DFT results

According to r2SCANh, MgWO4 [C2/m] has a static relative permittivity of 8. When MgWO4 (P2/c) is measured, the static permittivity is 18 (298 K, component eps11, 5-500 kHz).

According to r2SCAN+U, KCoMn2O6 [P-31m] has a ΔE_f of -1.8 eV per atom.

At the r²SCAN level, the (110) Zn2SiS2 surface [Cm, no. 8] (remark: may be polar) shows a surface energy σ of 0.9 J m⁻².

At the vdW-DF-cx level, YSbO3 [R-3, no. 148] shows a magnetization M of 0.0 Bohr magnetons per atom.

At the a learned potential, Reuss's bound at 300 K, on a structure that the potential relaxed and DFT didn't level, Cu2Hg [Fd-3m, no. 227] shows a MLFF Reuss bound on the bulk modulus at T = 300 K of 100.7 GPa.

According to Boltzmann equation in PET-MAD, on a structure that the potential relaxed and DFT didn't, CuAu2TaTe4 [P-42m, no. 111] (temperature: 300) has a MLIP-BTE fraction of phonon thermal conductivity arising from intermode tunneling at 300 K of 2.00 %, a proportion of heat-carrying phonon scattering due to 4-phonon interactions at 300 K (Peierls-Boltzmann equation, machine-learning force field) of 21.5 %, a cutoff MFP giving half of the total lattice thermal conductivity at 300 K by the BTE with a machine-learned force field of 159.4 nm, an a-axis lattice thermal conductivity at 300 K (BTE, machine-learned potential) of 2.06 W/(m·K), a bb component of the lattice thermal conductivity tensor at 300 K (BTE with MLIP force constants) of 2.06 W/(m·K) and a c-axis phonon thermal conductivity κ_ph at T = 300 K (Boltzmann transport equation, MLFF) of 2.01 W/(m·K).

At the r²SCAN level, the (10-17) LiNbO3-type ZnSnO3 surface shows a surface energy σ of 1.6 J m⁻².

At the r2SCAN+U level, Tl2Mo4O13 [P63, no. 173] shows a B_0 of 28 GPa.

According to r²SCAN, GaAl3 [P63/mmc] has a ΔE_f of 0.0 eV per atom.

At the Boltzmann equation in PET-MAD, on a structure that the potential relaxed and DFT didn't level, TiWRu4BeSi [R3m, no. 160] (temperature: 300) shows an average κ_L at 300 K (MLIP, BTE) of 11.85 W/(m·K), a lattice thermal conductivity along the most conductive direction at 300 K from the Boltzmann transport equation with a machine-learned potential of 12.86 W/(m·K), a lowest principal lattice thermal conductivity (LTC) at 300 K from a phonon BTE calculation with a machine learning potential (MLP) of 9.84 W/(m·K), a κ_L anisotropy (max/min) at 300 K from the phonon BTE with an ML potential of 1.31, an average isotopically pure lattice thermal conductivity at 300 K (BTE, machine-learning potential) of 12.59 W/(m·K) and an average fractional linewidth Γ/ω at T = 300 K from the phonon BTE with an ML potential of 0.58 %.

At the r²SCAN level, the (0001) surface of CaTiO3 [R-3] shows a surface energy σ of 1.0 J m⁻².

At the r²SCAN level, SiB2S3 [R-3, no. 148] shows a mass per unit volume of 2.07 g cm⁻³, an energy relative to competing phases of 39 meV/atom, an E_coh of 4.86 eV per atom and a DOS(E_F) of 0.18 per eV per atom.

At the r²SCAN level, Cu2GaBS4 [I-4] shows a B_0 of 101 GPa.

At the HSE06 with spin-orbit coupling level, BiAsTe2S [R3m, no. 160] shows a HSE06 linear spin-splitting constant α_CBM of 3.36 eV Å, an overall single-axis fraction of the CBM spin texture (HSE06) of 50 %, a direct–fundamental bandgap difference ΔE_g in HSE06 with SOC of 0.00 eV, an overall weight of one spin axis in the VB-edge spin texture with the HSE06 hybrid functional of 50 %, a valley splitting at the valence band maximum (HSE06) of 0.000 meV and a HSE06 Rashba fraction of the CBM spin texture of 100 %.

According to the bands' velocities (r2SCAN, with PBEsol's spin-orbit correction), Ta2AlC MAX phase [P63/mmc] (spin-orbit: if heavy) has a plasma frequency (r2SCAN, with any SOC correction) of 4.85 eV.

According to r2SCAN+rVV10, NaTmZnS3 [R3m, no. 160] (temperature: 300) has a lattice thermal conductivity κ_L in the c direction at 300 K from the phonon BTE with the r2SCAN functional of 2.05 W/(m·K).